DFT results

Calculations on the band of the antisymmetric Ru-C stretch of C bonded to O and Ru (one mode per cell) at the reacting site after the step O-Ru(C5H5)(CO)2* + H2O → O-Ru(OH)(CO)2* + CpH (earlier: RuCpEt(CO)2 binds at O-H and loses Et as C2H6) on SiO₂(101) (α-cristobalite, 4.9 single silanols/nm²) (lateral cell size 1.6 nm²) with rev-vdW-DF2 (remark: not checked against measurements; the product may have lower forms; less sure, as it couples to atoms that were held) yield an IR intensity per cell with the field normal to the surface of 0.0 km/mol.